Se_N substitutional at a three-Ga-backed N dangling-bond site near a Si3N4/polar-face GaN interface, in the GaN, 1.1 Å away from interface 2 with Si3N4, nitrogen face (000-1) by HISS (remark: one site in one model; a metastable level in HSE06; the carrier is trapped on other atoms nearby; the same calculation in HSE06 missed its lab check) => E(+1/0) − EV, with EV of GaN 1.75 eV
amorphous InGaO_x (In/Ga = 2/1), O atom (bonded to 4 In at 2.08 to 2.24 Å), no defects, quench #3 by r2SCAN with semicore states (remark: such values missed their lab check; a learned potential made the glass) => nuclear quadrupole coupling constant C_Q of ¹⁷O 2.32 MHz
α-cristobalite SiO2 (101) with silanol number αOH = 4.9 nm⁻² (single silanols), N atom (in a molecule with no bond to the surface; bonded to 2 H and Si; accepting an H bond from O, donating an H bond to O) of intact adsorbed SiMe3(NH2), θ = 0.61 nm⁻² by PBEsol ΔSCF on r2SCAN+rVV10 geometries (remark: not checked against measurements) => core-level N 1s binding-energy shift (relative to N bonded to 2 H and Si in gaseous SiMe3(NH2)) 0.25 eV
gas-phase abstraction by OH from Hf(N(CH3)2)4, giving Hf(CH3NCH2)(N(CH3)2)3 + H2O by ωB97X-D3(BJ) => C–H bond distance (reacting bond, first reactant) 1.10 angstrom, BO_Mayer(C–H) of the reacting bond in reactant 1 0.95, q_Hirshfeld(Hf) in the first reactant 0.70 e, q_Hirshfeld(C) at the reaction site in the first reactant -0.07 e
A-type La2O3, Cu atom occupying a La lattice site, spin magnetic moments of 0 and 1 μB in charge states 0 and -1, respectively by HISS (remark: it has rearranged away from the named sites; such values missed their lab check) => vertical emission energy for recombination of a conduction band electron with the defect in charge state 0 2.68 eV, vertical photoionization energy for electron emission from charge state -1 5.46 eV
the reaction CH3C(CH)O* → CH3CCH* + O* on Co/Si-terminated CoSi2(110) by rev-vdW-DF2 => dTS(C-O), breaking bond 1.74 angstrom, ν‡ (magnitude of the imaginary frequency, fixed slab) 363 cm-1, net adsorbate charge at the transition state from Bader analysis -2.03 e, change in forward activation energy on including zero-point energy -0.06 eV
La,P-codoped polar orthorhombic HfO2 (Pca2₁) with 6.25% La and 6.25% P on the cation sites, zero external stress, single Hf28La2P2O64 SQS cell, concerted ferroelectric switching via tetragonal geometry by r²SCAN (remark: not checked against measurements; the polar phase is strongly distorted; the tetragonal structure is no minimum here, so the path may pass by others) => energy barrier to polarisation reversal, ΔEb 49.3 meV per formula unit, reaction energy of polarization switching, E_final − E_initial, without dopant rearrangement -28.6 meV per formula unit, half the switched polarization along c 34.0 μC/cm2
interstitial hydrogen near the interface of an Al2O3 layer on As-terminated GaAs(001), 2.4 Å into the GaAs from interface 2, the lower As-terminated (001) face of GaAs against Al2O3, bonded to 1 As at charge +1, bonded to 1 Ga at charge -1 by TASK (remark: one site in one model; shallow levels aren't counted; its depth differs with its charge) => thermodynamically stable charge state for EF at the GaAs valence band maximum 1 e, stable charge state at the CBM of GaAs -1 e
isolated Ta adatom on Au(111) by r2SCAN+rVV10 (remark: the adatom is metastable, as it's lower once it enters or rearranges the surface) => d(ad–Au), shortest, most stable site 2.48 angstrom, height above the topmost atom of the clean surface at the most stable adsorption site 1.53 angstrom, Bader charge at the most stable site 1.31 e, adatom spin moment magnitude (Hirshfeld) at the preferred adsorption site 1.07 μ_B
amorphous HfO2 on monolayer WS2, Hf atom (bonded to 5 O at 1.94 to 2.56 Å and 1 S at 2.93 Å; 2.0 Å from the defect's centre; 1.4 Å into the amorphous HfO2 from the interface) at an O dangling bond (backed by two Hf) (charge -1; 1.2 Å into the amorphous HfO2 from the interface) in a stack by HSE06 ΔSCF on HSE06+D3(BJ) geometries (remark: atoms' shifts narrowly missed their lab check; one small model of the interface; the frozen core made Hf's shifts 21% too large in test molecules) => hafnium 4f binding energy minus its average over the interior of the amorphous HfO2 lacking the defect -0.86 eV
monoclinic ZrO2 (#14), complex of a F atom occupying an O lattice site and a Ga atom occupying a Zr lattice site, defect charge 0, O site with CN = 3, host d(O–Zr) = 2.05–2.16 Å by r²SCAN (remark: such values missed their lab check) => initial-state O 1s BE shift vs. the perfect crystal (avg. of 2 atoms, 2.1 Å from defect center) -0.06 eV, initial-state O 1s BE shift vs. pristine bulk (one atom at 2.4 Å from the defect center, lower-valued of 2 distinct environments there) -0.47 eV, initial-state chemical shift of the oxygen 1s binding energy, referenced to the perfect lattice, for the atom with the higher value of 2 distinct kinds lying 2.4 Å from the centre of the defect -0.15 eV, O 1s EB(defective) − EB(pristine) in the initial-state picture for an atom 2.6 Å from the defect centre -0.03 eV, O 1s EB(defective) − EB(pristine) in the initial-state picture for an atom 3.1 Å from the defect centre 0.09 eV, initial-state O 1s BE shift vs. pristine bulk (one atom at 3.3 Å from the defect center, lower-valued of 2 distinct environments there) 0.00 eV
YCoGe2 (#63) by LAK (remark: not checked against measurements) => G/A (ballistic) across (111) 0.643 ×10¹⁵ S/m², ⟨G/A⟩ in the ballistic limit, averaged over all plane normals 0.548 ×10¹⁵ S/m²
an O vacancy with added F near the interface of orthorhombic HfO2(100) on amorphous SiO2, 0.3 Å into the orthorhombic HfO2 from interface 1 by HSE (remark: one site in one model; not checked against measurements) => binding energy (positive if bound) relative to a free F atom (Fermi level at the VBM of orthorhombic HfO2) 2.27 eV, binding energy (positive if bound) relative to a free F atom (Fermi level at mid-gap of orthorhombic HfO2) 5.28 eV, binding energy (positive if bound) relative to a free F atom (Fermi level at the CBM of orthorhombic HfO2) 1.89 eV
Si4O5N2 on Si(001), N atom (bonded to 2 Si at 1.61 Å with an angle of 157°; 3.7 Å from the defect's centre; 1.7 Å into the amorphous Si4O5N2 from the interface) at an N vacancy (charge -1; 1.6 Å into the amorphous Si4O5N2 from the interface) in a stack by PBEsol ΔSCF on HSE06 geometries (remark: atoms' shifts narrowly missed their lab check; one small model of the interface) => nitrogen 1s binding energy minus its average over the interior of the amorphous Si4O5N2 lacking the defect -3.24 eV, initial-state contribution to the N 1s core-level shift relative to the mean line position inside defect-free amorphous Si4O5N2 -2.69 eV, ΔBE(N 1s), final-state component, w.r.t. avg. BE inside defect-free a-Si4O5N2 -0.55 eV
exchange reaction IrHF5(g) + BH3(g) → IrH2F4(g) + BH2F(g) by r2SCAN-D4//ωB97X-D3(BJ) (remark: not checked against measurements; a species has a lower, rearranged form; strong spin-orbit coupling is left out) => ΔHr(T = 298 K) -227.4 kJ mol⁻¹
Pt diffusion along the coincidence interface of Cu(111) with N-terminated WC-type TaN(0001), 4:3 coincidence cell, rotation angle 30°, TaN strained by -0.6% and -0.6% by r²SCAN (remark: this method missed its lab check; an idealized interface) => segregation energy relative to the most stable site in bulk Cu (negative = favourable) -0.01 eV
Sn-O cleavage reaction in the wet etch of Sn silicate by aqueous HF2⁻ (model cluster SnF3-OSi(OH)3), with 3 extra explicit water molecules and 1 M etchant, route where the new group first attaches to the metal by ωB97M-V/SMD//B3LYP-D4 (remark: this method missed its lab check; the change with temperature is unreliable; the metal has fewer neighbors than in many solids, so may react far more easily than its film; the metal may hold too few waters; ωB97M-V's barriers on metals are below measured ones; forms with a further bridge, which can be much lower, were left out) => effective activation Gibbs energy at 80 °C (maximum rise above the lowest preceding minimum, reactants included) 51.8 kJ mol⁻¹, common logarithm of the transition-state theory (TST) rate per bond per second in 1 molar etchant at 80 °C 5.2
H2 adsorbed on Al/Rh-terminated RhAl(110) precovered with 4.9 I per nm², 1.01 nm² cell by r2SCAN+rVV10//rev-vdW-DF2 (remark: a rough estimate, and no saddle) => penetration energy of the molecule through the preadsorbed layer vs. gas phase 0.24 eV
wurtzite GaN, complex of a Cd atom occupying a Ga lattice site and a Fe atom occupying a Ga lattice site, ground-state structure at each charge state q by HSE (remark: not checked against measurements) => ΔE^f (q = 0, hydrostatic, ΔV/V0 = -1.5%) 155 meV, ΔE^f (q = 0, hydrostatic, ΔV/V0 = +1.5%) -152 meV, change in defect formation energy at -2% biaxial strain in the (001) plane for charge state 0 232 meV, change in defect formation energy at +2% biaxial strain in the (001) plane for charge state 0 -280 meV, formation enthalpy change of the defect in charge state 0 with uniaxial loading along [100] to -1% strain, preferred orientation 2 meV, formation enthalpy change of the defect in charge state 0 with uniaxial loading along [100] to +1% strain, preferred orientation -68 meV
Ge (#227), As substituting for Ge at the 90° Shockley partial, Burgers vector 1/6⟨112⟩, line along ⟨110⟩, glide plane (111), core structure: glide set, with the single-period reconstruction, one defect per 16.1 Å of line by HSE06 on r2SCAN geometries (remark: the same calculation in r2SCAN missed its lab check in Si; an electronic state is unsure) => dislocation binding energy with the Fermi level at the middle of the band gap, positive if attractive, defect charge +1 in the bulk and -1 at the dislocation core 0.46 eV, defect–dislocation binding energy for q = +1, positive for attraction 0.24 eV
the gas-phase silylation ZrCl4 + Si2Cl6 → Zr(SiCl3)Cl3 + SiCl4 by PBE0-D3(BJ)//ωB97X-D3(BJ) (remark: not checked against measurements) => enthalpic barrier at 298 K from infinitely separated reactants along the singlet reaction path 166.5 kJ mol⁻¹
W2N (#141), substrate-free layer, 0.43 nm thick, parallel to the (100) plane, 2-layer slab at 300 K, current in the [010] direction by PBEsol + non-self-consistent spin-orbit coupling on rescaled r2SCAN geometries (remark: not checked against measurements) => conductance per unit width in the ballistic limit (Fermi energy shifted by -0.2 eV) 4.83 G₀/nm, conductance per unit width in the ballistic limit (Fermi energy shifted by -0.1 eV) 4.50 G₀/nm, conductance per unit width in the ballistic limit (Fermi energy shifted by +0.1 eV) 4.93 G₀/nm, conductance per unit width in the ballistic limit (Fermi energy shifted by +0.2 eV) 4.18 G₀/nm
2H-AlN, complex of a Si atom occupying an Al lattice site and a Ti atom occupying an Al lattice site, ground-state structure at each charge state q by DD-r2SCAN (remark: not checked against measurements) => (0/+1) charge transition level above the VBM 4.81 eV, rate of change with pressure of ET − EV for the (+1/0) level 15 meV/GPa, pressure coefficient of the (+1/0) transition level relative to the conduction band, as depth below the CBM 29 meV/GPa
amorphous-phase GeS2, reaction S-S + H2 → S-H + H-S of one molecule with one S-S bond, mean value for 2 representative bonds by rev-vdW-DF2 on r2SCAN+rVV10 geometries (remark: barely checked against measurements; a learned potential made the glass; probably about 0.2 eV too low, to judge by coupled cluster on molecules; many such bonds gave no path) => transition-state energy above the molecule's lowest state beside the bond 1.91 eV